Simulation summary

Calculations on cubic ZrAuIn [F4̄3m] with HSE06 yield a calculated electronic band gap of 0.68 eV.